Calculated properties

5-atom Cu nucleus on H-terminated Si(111) (1 H per top Si) was studied in r2SCAN+rVV10 (remark: this method missed its lab check; reactions weren't searched for, so a lower one may exist), where its energy of a form that breaks surface bonds, relative to the lowest intact form equals -1.28 eV. Within r2SCAN+rVV10, Cu_4 on the α-cristobalite SiO₂(101) surface, surface Cl concentration 4.9 nm⁻² (remark: this method missed its lab check; reactions weren't searched for, so a lower one may exist) is found to have an energy of a form that breaks surface bonds, relative to the lowest intact form of -2.01 eV. Within r2SCAN+rVV10, a 4-atom W cluster on monolayer MoSe2 (remark: this method missed its lab check; reactions weren't searched for, so a lower one may exist) is found to have an energy of a form that breaks surface bonds, relative to the lowest intact form of -1.13 eV. Within r2SCAN+rVV10, Pt_2/ZnO(101̄0) (wurtzite, bare surface) (remark: this method missed its lab check; reactions weren't searched for, so a lower one may exist) is found to have an energy of a form that breaks surface bonds, relative to the lowest intact form of 0.02 eV. Ta_2 cluster supported on a WSe₂ monolayer was studied in r2SCAN+rVV10 (remark: this method missed its lab check; reactions weren't searched for, so a lower one may exist), where its energy of a form that breaks surface bonds, relative to the lowest intact form equals -4.85 eV. Within PBEsol, a 3-atom Ru cluster on θ-TaN(0001), with a full layer of NH in the places of the next N (remark: an idealized termination; the same calculation in r2SCAN+rVV10 missed its lab check; reactions weren't searched for, so a lower one may exist) is found to have an energy of a form that breaks surface bonds, relative to the lowest intact form of -0.64 eV. Pt_6 cluster on the clean m-HfO₂(1̄11) surface was studied in r2SCAN+rVV10 (remark: this method missed its lab check; reactions weren't searched for, so a lower one may exist), where its energy of a form that breaks surface bonds, relative to the lowest intact form equals -0.45 eV. the Cu_3 cluster on H-terminated Si₀.₅Ge₀.₅(100)-(2×1) (one H per dimer atom) was studied in r2SCAN+rVV10 (remark: this method missed its lab check; reactions weren't searched for, so a lower one may exist), where its energy of a form that breaks surface bonds, relative to the lowest intact form equals -0.84 eV.